First-principles data

We ran r2SCAN+rVV10 on Ga7Te10 in R32 (at 600 K) and found that its phonon frequency at which cumulative κ$_{lat}$ reaches 50% of the total is 15 cm⁻¹ and its phonon frequency at which cumulative κ$_{lat}$ reaches 90% of the total is 51 cm⁻¹. When perrierite-type O$_{22}$Si$_4$Sr$_4$Ti$_5$ in C2/m, #12 (at 600 kelvin) is calculated with r2SCAN, the phonon frequency at which cumulative κ$_{lat}$ reaches 50% of the total is 71 cm⁻¹ and the phonon frequency at which cumulative κ$_{lat}$ reaches 90% of the total is 390 cm⁻¹. We ran r2SCAN+rVV10 on HoRbS$_2$ in R-3m, #166 (at 300 kelvin) and found that its phonon frequency at which cumulative κ$_{lat}$ reaches 50% of the total is 58 cm⁻¹ and its phonon frequency at which cumulative κ$_{lat}$ reaches 90% of the total is 106 cm⁻¹. We ran r2SCAN on Co$_3$MnTe$_4$ in P-43m, #215 (at 300 kelvin) and found that its phonon frequency at which cumulative κ$_{lat}$ reaches 50% of the total is 34 cm⁻¹ and its phonon frequency at which cumulative κ$_{lat}$ reaches 90% of the total is 67 cm⁻¹. We ran r2SCAN+rVV10 on tin selenohypodiphosphate in P2$_1$/c, #14 (at 300 kelvin) and found that its phonon frequency at which cumulative κ$_{lat}$ reaches 50% of the total is 22 cm⁻¹ and its phonon frequency at which cumulative κ$_{lat}$ reaches 90% of the total is 73 cm⁻¹. When 2-manganese tetraphosphide (at 600 kelvin) is calculated with r2SCAN, the phonon frequency at which cumulative κ$_{lat}$ reaches 50% of the total is 152 cm⁻¹ and the phonon frequency at which cumulative κ$_{lat}$ reaches 90% of the total is 280 cm⁻¹. When BaAg6O4 in Pnna (at 300 K) is calculated with r2SCAN, the phonon frequency at which cumulative κ$_{lat}$ reaches 50% of the total is 23 cm⁻¹ and the phonon frequency at which cumulative κ$_{lat}$ reaches 90% of the total is 136 cm⁻¹. We ran r2SCAN on Sr3HoRhO6 in R-3c (at 300 K) and found that its phonon frequency at which cumulative κ$_{lat}$ reaches 50% of the total is 66 cm⁻¹ and its phonon frequency at which cumulative κ$_{lat}$ reaches 90% of the total is 162 cm⁻¹. We ran r2SCAN on chalcopyrite zinc silicon arsenide in I-42d, #122 (at 300 kelvin) and found that its phonon frequency at which cumulative κ$_{lat}$ reaches 50% of the total is 50 cm⁻¹ and its phonon frequency at which cumulative κ$_{lat}$ reaches 90% of the total is 116 cm⁻¹. We ran r2SCAN+rVV10 on ordered Mg$_{0.2}$Cd$_{0.8}$Te in I-4m2, #119 (at 300 kelvin) and found that its phonon frequency at which cumulative κ$_{lat}$ reaches 50% of the total is 23 cm⁻¹ and its phonon frequency at which cumulative κ$_{lat}$ reaches 90% of the total is 61 cm⁻¹. We ran r2SCAN on Ca$_3$Cu$_2$O$_5$ in Immm, #71 (at 600 kelvin) and found that its phonon frequency at which cumulative κ$_{lat}$ reaches 50% of the total is 115 cm⁻¹ and its phonon frequency at which cumulative κ$_{lat}$ reaches 90% of the total is 288 cm⁻¹. When Rb2MnH5 in P4/mmm (at 300 K) is calculated with r2SCAN, the phonon frequency at which cumulative κ$_{lat}$ reaches 50% of the total is 41 cm⁻¹ and the phonon frequency at which cumulative κ$_{lat}$ reaches 90% of the total is 133 cm⁻¹. When MnO$_6$PdY$_2$ in P2$_1$/c, #14 (at 300 kelvin) is calculated with r2SCAN+U, the phonon frequency at which cumulative κ$_{lat}$ reaches 50% of the total is 63 cm⁻¹ and the phonon frequency at which cumulative κ$_{lat}$ reaches 90% of the total is 188 cm⁻¹. When AlBiIrO$_6$ in P-31c, #163 (at 300 kelvin) is calculated with r2SCAN, the phonon frequency at which cumulative κ$_{lat}$ reaches 50% of the total is 59 cm⁻¹ and the phonon frequency at which cumulative κ$_{lat}$ reaches 90% of the total is 252 cm⁻¹. We ran r2SCAN on SrTiGeO5 in P21/c (at 600 K) and found that its phonon frequency at which cumulative κ$_{lat}$ reaches 50% of the total is 77 cm⁻¹ and its phonon frequency at which cumulative κ$_{lat}$ reaches 90% of the total is 406 cm⁻¹. We ran r2SCAN+rVV10 on Mg2Ga2SeS4 in P-3m1 (at 300 K) and found that its phonon frequency at which cumulative κ$_{lat}$ reaches 50% of the total is 72 cm⁻¹ and its phonon frequency at which cumulative κ$_{lat}$ reaches 90% of the total is 124 cm⁻¹. When O$_3$PdSr in Cmcm, #63 (at 300 kelvin) is calculated with r2SCAN, the phonon frequency at which cumulative κ$_{lat}$ reaches 50% of the total is 101 cm⁻¹ and the phonon frequency at which cumulative κ$_{lat}$ reaches 90% of the total is 244 cm⁻¹. We ran r2SCAN+rVV10 on ordered Sr$_{0.5}$Ca$_{0.5}$Y$_2$S$_4$ in R3m, #160 (at 300 kelvin) and found that its phonon frequency at which cumulative κ$_{lat}$ reaches 50% of the total is 39 cm⁻¹ and its phonon frequency at which cumulative κ$_{lat}$ reaches 90% of the total is 111 cm⁻¹. When Mg$_6$O$_8$Sn in Fm-3m, #225 (at 300 kelvin) is calculated with r2SCAN, the phonon frequency at which cumulative κ$_{lat}$ reaches 50% of the total is 98 cm⁻¹ and the phonon frequency at which cumulative κ$_{lat}$ reaches 90% of the total is 265 cm⁻¹. We ran r2SCAN on ZnAl2Se2S2 in C2 (at 300 K) and found that its phonon frequency at which cumulative κ$_{lat}$ reaches 50% of the total is 43 cm⁻¹ and its phonon frequency at which cumulative κ$_{lat}$ reaches 90% of the total is 80 cm⁻¹. When Ba$_2$O$_3$Zn in C2/c, #15 (at 300 kelvin) is calculated with r2SCAN, the phonon frequency at which cumulative κ$_{lat}$ reaches 50% of the total is 38 cm⁻¹ and the phonon frequency at which cumulative κ$_{lat}$ reaches 90% of the total is 124 cm⁻¹. When AsGeNaO$_5$ in C2/c, #15 (at 300 kelvin) is calculated with r2SCAN, the phonon frequency at which cumulative κ$_{lat}$ reaches 50% of the total is 74 cm⁻¹ and the phonon frequency at which cumulative κ$_{lat}$ reaches 90% of the total is 234 cm⁻¹. When CaPtF6 in R-3 (at 300 K) is calculated with r2SCAN, the phonon frequency at which cumulative κ$_{lat}$ reaches 50% of the total is 42 cm⁻¹ and the phonon frequency at which cumulative κ$_{lat}$ reaches 90% of the total is 245 cm⁻¹. When ZnNiF4 in P-1 (at 300 K) is calculated with r2SCAN+U, the phonon frequency at which cumulative κ$_{lat}$ reaches 50% of the total is 60 cm⁻¹ and the phonon frequency at which cumulative κ$_{lat}$ reaches 90% of the total is 211 cm⁻¹. When Cu$_2$HgSSe$_3$Sn in Cm, #8 (at 300 kelvin) is calculated with r2SCAN, the phonon frequency at which cumulative κ$_{lat}$ reaches 50% of the total is 21 cm⁻¹ and the phonon frequency at which cumulative κ$_{lat}$ reaches 90% of the total is 76 cm⁻¹. When Cr$_2$MgSe$_4$ in Fd-3m, #227 (at 600 kelvin) is calculated with r2SCAN, the phonon frequency at which cumulative κ$_{lat}$ reaches 50% of the total is 48 cm⁻¹ and the phonon frequency at which cumulative κ$_{lat}$ reaches 90% of the total is 105 cm⁻¹. We ran r2SCAN+U on delafossite CoCuO$_2$ in R-3m, #166 (at 600 kelvin) and found that its phonon frequency at which cumulative κ$_{lat}$ reaches 50% of the total is 155 cm⁻¹ and its phonon frequency at which cumulative κ$_{lat}$ reaches 90% of the total is 306 cm⁻¹. When Ge$_2$O$_7$SrTi in C2, #5 (at 300 kelvin) is calculated with r2SCAN, the phonon frequency at which cumulative κ$_{lat}$ reaches 50% of the total is 74 cm⁻¹ and the phonon frequency at which cumulative κ$_{lat}$ reaches 90% of the total is 287 cm⁻¹. We ran r2SCAN on indium niobate in Pnc2, #30 (at 600 kelvin) and found that its phonon frequency at which cumulative κ$_{lat}$ reaches 50% of the total is 71 cm⁻¹ and its phonon frequency at which cumulative κ$_{lat}$ reaches 90% of the total is 210 cm⁻¹. We ran r2SCAN on SrVO2(PO4) in P21/c (at 600 K) and found that its phonon frequency at which cumulative κ$_{lat}$ reaches 50% of the total is 52 cm⁻¹ and its phonon frequency at which cumulative κ$_{lat}$ reaches 90% of the total is 256 cm⁻¹. We ran r2SCAN+U on B$_2$Ba$_2$O$_6$V in C2/m, #12 (at 300 kelvin) and found that its phonon frequency at which cumulative κ$_{lat}$ reaches 50% of the total is 58 cm⁻¹ and its phonon frequency at which cumulative κ$_{lat}$ reaches 90% of the total is 216 cm⁻¹. When CdAlSbS in R3m (at 600 K) is calculated with r2SCAN+rVV10, the phonon frequency at which cumulative κ$_{lat}$ reaches 50% of the total is 36 cm⁻¹ and the phonon frequency at which cumulative κ$_{lat}$ reaches 90% of the total is 84 cm⁻¹.